DFT results

At the r2SCAN level, C substituting for Ga (5-fold site) in Ga2GeO5 (Pnnm) (1 in 8) (remark: doubtful: a label or description may not fit the structure that was computed) shows a mean distance from the doped site to its 5 nearest neighbours of 1.662 Å. At the r2SCAN level, Cd at the Bi position (5-fold site) in HP-bismuth(III) oxide (6.25% Cd doping) (remark: doubtful: the cells may differ in a second way, such as a distortion that only some of them made, so their differences needn't come from the stated change) shows a mean distance from the doped site to its 5 nearest neighbours of 2.327 Å. At the r2SCAN level, Ru at the Si position in α-iron disilicide (site fraction 1/16) (remark: doubtful: the result may have an error that comes from the set-up or the analysis) shows a mean distance from the doped site to its 5 nearest neighbours of 2.493 Å. At the r2SCAN level, In at the Zn position (site 3 of 3) in Zn3Mo2O9 (P21/m) (site fraction 1/6) shows a mean distance from the doped site to its 5 nearest neighbours of 2.129 Å and a change in volume per atom of 2.883 %.